compound & symmetry & case & functional & cleavage energy [J/m²] \\
\hline
Pt3SSe5 & P31m & two-dimensional crystal, 1 ML & PBE+D3(BJ) & 0.63 \\
CdSiSeTe2 & R3m & sheet, 1 layer & optB88-vdW & 0.37 \\
tetradymite-type Sb2SeTe2 & R-3m & two-dimensional crystal, 3L & PET-MAD-S 1.6+D3(BJ) (machine-learned potential) & 0.35 \\
Cd2AsI & P3m1 & two-dimensional crystal, 2L & PBE+D3(BJ) & 0.28 \\